Fe substituting for Cu in AgCu2BiF8 [I422] (1 in 4) was studied in r2SCAN+rVV10, where its total spin moment per cell equals 7 Bohr magnetons and its highest spin magnetic moment among all atomic sites equals 3.686 Bohr magnetons.

Bi_Ti (5-fold site) in TiO2(B) [#12] (1 of 12 replaced) was studied in DFT (PBEsol), where its total spin moment per cell equals 1 Bohr magnetons and its highest spin magnetic moment among all atomic sites equals 0.126 Bohr magnetons.

Ti_In (site 7 of 7) in In7NP3As3 [#44] (1 of 14 replaced) was studied in r2SCAN meta-GGA (remark: doubtful: the moment doesn't fit the electron count, so bands are partly filled on this k-mesh), where its total spin moment per cell equals 0.875 Bohr magnetons and its highest spin magnetic moment among all atomic sites equals 0.655 Bohr magnetons.

Sn substituting for S (site 1 of 2) in 4H-ZnS [P63mc] (1 in 16) was studied in DFT (PBEsol) (remark: doubtful: the moment doesn't fit the electron count, so bands are partly filled on this k-mesh), where its total spin moment per cell equals 0.625 Bohr magnetons and its highest spin magnetic moment among all atomic sites equals 0.112 Bohr magnetons.

Within r2SCAN meta-GGA, As_Te (site 2 of 2) in Mg2Cd2STe3 [#5] (1 of 12 replaced) is found to have a total spin moment per cell of 1 Bohr magnetons and a highest spin magnetic moment among all atomic sites of 0.421 Bohr magnetons.

Pb_In in In2V2O7 [#12] (x_Pb = 12.5%) was studied in DFT (PBEsol), where its total spin moment per cell equals 7 Bohr magnetons and its highest spin magnetic moment among all atomic sites equals 0.780 Bohr magnetons.

Within PBEsol+SOC, V_Cd^{0} in Cm3CdO4 [#166] (calculated in a cell of 32 atoms) is found to have a total spin moment per cell of 0.221 Bohr magnetons, a highest spin magnetic moment among all atomic sites of 6.378 Bohr magnetons and a maximum absolute site-resolved orbital moment m_orb of 0.137 Bohr magnetons.

Re_Si in SiO2 [#182] (x_Re = 25%) was studied in PBEsol+SOC, where its total spin moment per cell equals 1.001 Bohr magnetons and its maximum absolute site-resolved orbital moment m_orb equals 0.160 Bohr magnetons.

S_Cl (site 2 of 2) in LiAgPb2Cl6 [#146] (1 of 18 replaced) was studied in r2SCAN meta-GGA, where its total spin moment per cell equals 1 Bohr magnetons and its highest spin magnetic moment among all atomic sites equals 0.338 Bohr magnetons.

As substituting for S (next to 3 Ba, 1 Ca and 2 Sr) in Ba2SrCaS4 [P2/m] (1 in 16) was studied in RS-DDH, where its total spin moment per cell equals 1 Bohr magnetons.

Within r2SCAN meta-GGA, Re_Cd in cubic CdTe [#216] (1 of 16 replaced) (remark: doubtful) is found to have a total spin moment per cell of 0.749 Bohr magnetons and a highest spin magnetic moment among all atomic sites of 0.507 Bohr magnetons.

Within DFT (PBEsol), Ir substituting for Te in α-TeO2 [P41212] (1 in 8) is found to have a total spin moment per cell of 1 Bohr magnetons and a highest spin magnetic moment among all atomic sites of 0.466 Bohr magnetons.

Cr substituting for In in CuAu-ordered CuInS2 [P-4m2] (1 in 8) was studied in r2SCAN meta-GGA, where its total spin moment per cell equals 3 Bohr magnetons and its highest spin magnetic moment among all atomic sites equals 3.101 Bohr magnetons.

V_Sb^{0} in Bi2Sb2SeTe5 [#12] (calculated in a cell of 40 atoms) was studied in r2SCAN0 (remark: doubtful), where its total spin moment per cell equals 0.249 Bohr magnetons and its highest spin magnetic moment among all atomic sites equals 0.025 Bohr magnetons.

A neutral H interstitial in Cs2PdH4 [P42/mnm] (28-atom cell) was studied in LAK, where its total spin moment per cell equals 1 Bohr magnetons and its highest spin magnetic moment among all atomic sites equals 0.336 Bohr magnetons.

Hg_In in Ag2BiInS4 [#31] (1 of 4 replaced) was studied in AM05 (remark: doubtful), where its total spin moment per cell equals 0.002 Bohr magnetons and its highest spin magnetic moment among all atomic sites equals 0.000 Bohr magnetons.